Computed values

* Cl2 O1 Os1 in Immm, F_O, 1 out of 9: LDA (remark: doubtful: it includes the strain energy of another functional's geometry) ΔE_sub 0.36 eV
* Ir1 La2 Pt3 Si4 in P-4m2, neutral C_i, 40-atom cell, chemical potentials of the pure elements: r2SCAN defect formation energy 2.57 eV
* Y2InSn2 in P4/mbm, (100) surface, 11.6 Å film: HISS (remark: doubtful) average DOS within approximately ±0.2 eV of the Fermi level 0.335 states/eV per atom
* In4 Se8 Sn1 in R3m, Br_Se (next to 3 In), 1 out of 16: r2SCAN lattice parameter a 8.028 angstrom, unit cell dimension c 19.42 angstrom, mean distance between the dopant and its 3 nearest neighbours 2.892 angstrom, ΔV_atom/V_atom 1.407 %
* Cr1 In1 Pt6 in P4/mmm, Sn_In, 1 out of 4: PBEsol ΔE_sub 0.04 eV
* Cd1 Mg1 O6 Zn4 in P3, neutral Cd_Zn (site 2 of 2), 36-atom host supercell: r2SCAN mean radial displacement of the defect's first coordination shell (positive outward) 0.180 angstrom, maximum atomic displacement in the host lattice 0.199 angstrom
* Ti2TaGe2 in P4/mbm: r2SCAN heat of formation -0.65 eV per atom
* Cs2NH5 in Cm, (010) surface, 10.9 Å film: BLYP+D3(BJ) ionisation energy 2.61 eV